1. La(Hf) substitutional point defect at the 180° domain wall with (010) wall plane in FE orthorhombic Pca2_1 Hf<sub>0.5</sub>Zr<sub>0.5</sub>O<sub>2</sub>, in-register polar layers, tetragonal pattern unchanged, c-axis alternating cation layers, biaxial strain -1% normal to the polar axis, defect charge -1, non-polar parent-cell position (0, 0, 0), 1 defect/53 Å² of wall: PBEsol on r2SCAN+rVV10 geometries (remark: not checked against measurements; the wall slides freely from some places; the wall is held partway through a step, so it depends on the defects' spacing; uncorrected for its images' field, which can attract the wall) E<sub>bind</sub> (defect–wall, positive when attractive) 0.365 eV
2. wurtzite GaN with Ti replacing Ga at the 180° domain wall on (21-30), an IDB* broken by a kink at every 2.5 cells, which steps forward by shifting these kinks along, carrying one defect of charge +1 on every 87 Å² of wall: HSE06 on r2SCAN+rVV10 geometries (remark: not checked against measurements; uncorrected for its images' field, which can attract the wall) E<sub>bind</sub> (defect–wall, positive when attractive) 0.181 eV, magnitude of ΔE between the domains on either side of the wall 0.001 eV
3. wurtzite GaN with Si replacing Ga at the 180° domain wall on (11-20), wall: armchair IDB, defect charge: +1, wall area per defect: 114 Å²: LDA on r2SCAN+rVV10 geometries (remark: not checked against measurements; uncorrected for its images' field, which can attract the wall) E<sub>bind</sub> (defect–wall, positive when attractive) 0.124 eV, magnitude of ΔE between the domains on either side of the wall 0.000 eV